Calculated properties

t-ZrO2 (101) slab in vacuum (P42/nmc, 6 cation layers), indexed on a 3.6 × 3.6 × 5.2 Å cell, bare, doped with 1 Hf for Zr per 45 Å² cell, dopants in the second cation layer / PBEsol on r2SCAN+rVV10 geometries (remark: not checked against measurements) / solution energy (taking up monoclinic HfO2 and giving off monoclinic ZrO2) 0.054 eV per Hf / change in vacuum-level discontinuity on dopant incorporation (surface near the dopants minus remote surface) 0.01 eV